Computed values

Calculations on an F atom (bonded to Si; accepting an H bond from O; one of 2 alike) of intact adsorbed SiF2 on α-cristobalite SiO<sub>2</sub>(101) slab with single (Q3) silanols at a coverage of 4.9 nm⁻² (areal coverage of 0.61 per square nanometer) with r²SCAN+rVV10 (remark: at best metastable, as a reacted form is lower) yield a d(F–Si) of 1.64 Å, a H-to-acceptor distance in the hydrogen bond received from oxygen of 1.98 Å and a vertical position with respect to the top non-H surface atom prior to adsorption of 1.1 Å. With transition-state theory on r²SCAN+rVV10, we obtain for the reaction SiH4(g) → SiH3* + H* (dissociative adsorption) at the two atoms of one dimer (bare Si and bare Si) on clean Si(001)-(2×1) with one subsurface Ga atom just below the reaction site (surface cell area 2.36 nm²) (remark: this method missed its lab check on barriers) a lg(k/s⁻¹), adsorbed state → TS, at 800 °C of 10.6 and a lg(k/s⁻¹), adsorbed state → TS, at 1000 °C of 10.8. Calculations on a free-standing (101) film of 8 cation layers cut from polar orthorhombic (Pca21) HfO2 (polar axis c, with 1 × (F⁻ added on the positive face and H⁺ added on the negative face) per 36 Å² cell) with HSE06 on r²SCAN+rVV10 geometries (remark: not checked against measurements; sensitive to the arrangement of H; the k-mesh can miss a band edge) yield an ionization potential (IP) on the positive-polarization side of 7.66 eV, a VBM depth below the vacuum level of the negative polar face of 6.66 eV, an electron affinity of the positive polar surface of 2.43 eV, an electron affinity (EA) on the face with negative polarisation charge of 1.43 eV and a calculated bandgap (counting any surface states) of 5.23 eV. Calculations on the gas-phase dissociative ionization e⁻ + BMe3(OH2) → BMe2(OH2) + CH3⁺ + 2 e⁻ with r²SCAN-D4//ωB97X-D3(BJ) (remark: not checked against measurements) yield a thermochemical threshold at 0 K of 14.06 eV. With DD-r²SCAN, we obtain for Fe on Si's site in diamond cubic Si (space group Fd-3m) (net spin 3 μB at charge +1 and 4 μB at charge 0) (remark: the spin is unsure; such values missed their lab check) a reorganisation energy λ for q = +1, starting at the q = 0 equilibrium geometry of 0.06 eV, a Huang–Rhys factor S for relaxation in charge state +1 from the geometry of charge state 0 of 3.3, an effective vibrational quantum ħΩ at charge +1 along the generalized coordinate Q between charge states +1 and 0 of 19 meV, a reorganisation energy λ for q = 0, starting at the q = +1 equilibrium geometry of 0.08 eV, a Huang–Rhys factor S for relaxation in charge state 0 from the geometry of charge state +1 of 3.9 and an effective vibrational quantum ħΩ at charge 0 along the generalized coordinate Q between charge states +1 and 0 of 20 meV. Calculations on an O atom (bonded to 3 In and 1 Ga; 2.76 Å from the defect) at interstitial H (charge -1; as a hydroxyl; nearest metals Zn at 2.4 Å, In at 2.6 Å, In at 3.0 Å, Ga at 3.2 Å and Ga at 3.2 Å) in a-InGaZnO<sub>4</sub> at a low density of 5.24 g/cm³ with r2SCAN (remark: not checked against measurements; a learned potential made the glass; metals trap two of the electrons, and in HSE06 such forms are almost never as stable as charge +1; includes a lasting rearrangement of the glass; without the cell's charged background, about 0.2 eV higher per unit of positive charge; with the core hole its sign may differ) yield an initial-state ΔBE(O 1s) vs. the O mean in the defect-free film of 0.18 eV and a ΔE<sub>B</sub>(O 1s, initial state) with respect to the same site in the defect-free cell of -0.02 eV. Calculations on CO<sub>2</sub>(ads) on clean Mo(110) (coverage 0.89 per nm², reacted: split into O (on Mo) and CO (on Mo), 1 C-O bond opened) with rev-vdW-DF2 (remark: the same calculation in r2SCAN+rVV10 missed its lab check; other products may be lower) yield an energy of reactive adsorption from the gas phase, negative for exothermic adsorption of -3.09 eV. With optB88-vdW//rev-vdW-DF2, we obtain for the reaction CH3C(CH3)C(CH3)CH3* → CH3C(CH2)C(CH3)CH3* + H* on Ru(10-11) (remark: not checked against measurements) an energy of reaction with all species adsorbed separately of -0.46 eV. With RPBE, we obtain for MeOH adsorbed on bare TiN(111), ending in Ti (coverage 1.08 per nm², reacted: split into CH3 (on Ti) and OH (on Ti), 1 C-O bond opened) (remark: the same calculation in r2SCAN+rVV10 missed its lab check; the slab's magnetism is unchecked; other products may be lower) an energy of reactive adsorption from the gas phase, negative for exothermic adsorption of -3.72 eV. With r2SCAN, we obtain for fcc Al(111) with one adsorbed N atom per cell (111 Å² surface cell) (remark: not checked against measurements) a share of surface-reflected electrons that conserve k∥ of 0.55 and an interband share of electron reflection of 0.06. With HSE06 on r²SCAN geometries, we obtain for an O atom (bonded to 3 Ga; 3.98 Å from the defect) at an O vacancy (charge 0; the missing O was bonded to 3 Ga; nearest metals Ga at 1.4 Å, Ga at 1.6 Å, Ga at 2.3 Å, Zn at 3.2 Å and Ga at 3.3 Å) in gallium zinc oxide (amorphous, 2 Ga per 1 Zn) (remark: such values missed their lab check; a learned potential made the glass) a nuclear quadrupole coupling constant C_Q of ¹⁷O of 5.95 MHz. With HSE06 on r²SCAN geometries, we obtain for an O atom (bonded to 2 Ga and 1 Zn; 3.63 Å from the defect) at an O vacancy (charge +2; the missing O was bonded to 2 Ga and 2 Zn; nearest metals Ga at 2.1 Å, Zn at 2.4 Å, Zn at 2.8 Å, Ga at 3.0 Å and Zn at 3.4 Å) in gallium zinc oxide (amorphous, 1 Ga per 2 Zn) (remark: such values missed their lab check; a learned potential made the glass; includes a lasting rearrangement of the glass) a nuclear quadrupole coupling constant C_Q of ¹⁷O of 4.28 MHz. Calculations on an anti-aligned SnSe<sub>2</sub> bilayer in the AbC AcB registry (layers pressed together at 2 GPa, registry given from bottom to top, anions as capital letters) with optB86b-vdW (remark: not checked against measurements) yield a calculated bandgap of 0.56 eV. Calculations on the reaction CH2N* → CH2* + N* on Si-terminated ZrSi2(021) (axes c < a < b) with optB88-vdW//rev-vdW-DF2 (remark: the same calculation in rev-vdW-DF2 missed its lab check) yield an activation barrier relative to the adsorbed reactant of 0.79 eV. Calculations on the reaction TaCp(CO)4* → TaCp(CO)3* + CO* on Si-terminated TaSi2(10-12) with harmonic transition-state theory on rev-vdW-DF2 (remark: this method missed its lab check on barriers; no saddle, and the path may rise further) yield a common logarithm of the reaction probability per molecule striking the surface from the gas at 300 °C of -0.2. Calculations on Si–N bond cleavage in Si(NH<sub>2</sub>)<sub>3</sub>-NHSi(CH<sub>3</sub>)<sub>3</sub> (a cluster model of SiCN) by HF together with H<sub>3</sub>O⁺ in aqueous solution (associative mechanism, 3 additional explicit waters, preformed etchant complex at 1 mol/L) with B3LYP-D4/C-PCM (remark: this method missed its lab check; probably overstates the barrier, as another protonated group would leave first; ωB97M-V's Si-N barriers are far below those from measured etch rates) yield a G(top) − G(bottom) at 25 °C for the two points that set the ωB97M-V barrier of 56.0 kJ/mol. Calculations on tetragonal (P42/nmc) ZrO<sub>2</sub> doped with Al on 6.25% of the cation sites, with compensating vacancies on 1.56% and uncompensated vacancies on 1.56% of the O sites (fully relaxed, single Zr<sub>30</sub>Al<sub>2</sub>O<sub>62</sub> SQS) with PBEsol (remark: not checked against measurements) yield an average high-frequency dielectric constant ε<sub>∞</sub> of 5.73. With r²SCAN+rVV10, we obtain for HfCl<sub>4</sub> adsorbed on a β-Si<sub>3</sub>N<sub>4</sub>(10-10) surface terminated with 4.5 NH<sub>2</sub> nm⁻² and 4.5 NH nm⁻² (undissociated, 0.76 molecules/nm²) a total Bader charge summed over the adsorbate atoms, net of nuclear charge of -0.21 e and a vacuum level shift upon adsorption of 1.77 eV. With r2SCAN, we obtain for an O atom (bonded to 1 Ga and 3 Zn; 3.21 Å from the defect) at interstitial H (charge -1; as H on metal; nearest metals Zn at 1.7 Å, Zn at 1.7 Å, Ga at 2.6 Å, Zn at 2.7 Å and Ga at 3.0 Å) in amorphous mixed oxide of indium, gallium and zinc in the atomic proportions 1:3:6 (remark: such values missed their lab check; a learned potential made the glass; usually not the lowest form at this charge) a nuclear quadrupole coupling constant C_Q of ¹⁷O of 2.46 MHz and an EFG asymmetry parameter η of 0.33. With harmonic transition-state theory on r²SCAN+rVV10//rev-vdW-DF2, we obtain for CH<sub>3</sub>CCH<sub>2</sub>(ads) → CH<sub>2</sub>CCH<sub>2</sub>(ads) + H(ads) on the Co(0001) surface (remark: the same calculation in rev-vdW-DF2 missed its lab check on barriers; the program warned about an electronic state) a log10(k<sub>rev</sub>/s⁻¹) at 300 °C, per site at unit coverages of 8.3. Calculations on MoCl5 adsorbed on a full inhibitor layer of pyridine (bound by pyridine → C5H4N* + ½ H2; 4.7 per nm²) on clean (111) facet of Cu (1.48 nm² surface unit cell) with rev-vdW-DF2//r²SCAN+rVV10 (remark: not checked against measurements; the adsorbed precursor is ionized, so this holds only at about one per cell) yield an E<sub>ads</sub> of the molecule (negative = bound) of -2.05 eV. Calculations on gaseous Ta(NEtMe)3 (name: tris(ethylmethylamido)tantalum) with B2GP-PLYP-D3(BJ)//ωB97X-D3(BJ) (remark: not checked against measurements; spin-contaminated; an electronic state is unsure; the ion is at best metastable) yield an AEA of -0.41 eV and an anion vertical detachment energy of 0.01 eV. Calculations on aqueous-phase Si–F bond breaking induced by the OH⁻ ion in Si(SiH<sub>3</sub>)<sub>3</sub>–F (model cluster for halogen-etched silicon) (1 further explicit water, etchant at 1 mol/L, associative path) with LC-ωPBE-D3(BJ)/SMD//B3LYP-D4 (remark: this method missed its lab check; the change with temperature is unreliable; rough, as its top isn't a saddle; with so few waters the separated reactants lie too high, so the etchant seems too reactive) yield a lg(k/s⁻¹) per bond from Eyring theory at 80 °C and c(etchant) = 1 mol/L of 6.9. Calculations on one Si atom on ML h-BN (freestanding, no defects) (as landed) with r²SCAN+rVV10 yield a distance from the midplane of the sheet of 2.27 Å, a Bader charge on Si of 0.10 e, a magnetic moment in the PAW sphere of Si of 0.51 μB, a minimum interatomic distance d<sub>min</sub> between guest silicon and the sheet's nitrogen of 2.16 Å, a greatest distance by which a membrane atom is displaced of 0.30 Å and a total spin magnetic moment of 2 μ_B.